the intermediate in the aqueous oxidation of the Si-Ge bond of SiH(GeH3)(OH)-GeH3 (a cluster model of SiGe) by H2O2 with HF, 3 further explicit waters, etchant at 1 mol/L, its parts already together, multistep oxidation; at this point: adduct | B3LYP-D4/C-PCM | Si–Ge(leaving group) distance: 2.392 Å
intermediate 2 of the Si(OH)F2-GeH3 + HF2⁻ reaction in water (Si–Ge scission, cluster model of SiGe), 3 further explicit waters, etchant at 1 mol/L, associative path; at this point: adduct | B3LYP-D4/C-PCM | Si–Ge(leaving group) distance: 2.452 Å
second transition state of Si-Ge bond rupture in the wet etching of SiGe by aqueous OH⁻ (cluster model Si(OH)F2-GeH3), 3 further explicit waters, etchant at 1 mol/L, associative path; at this point: Si-Ge breaks | B3LYP-D4/C-PCM | Si–Ge(leaving group) distance: 3.123 Å | magnitude of the imaginary vibrational frequency: 116 cm⁻¹
second intermediate in the aqueous oxidation of the Si-Ge bond of Si(OH)3-Ge(GeH3)3 (a cluster model of SiGe) by peracetic acid, 3 further explicit waters, etchant at 1 mol/L, multistep oxidation; at this point: adduct | B3LYP-D4/C-PCM | Si–Ge(leaving group) distance: 2.412 Å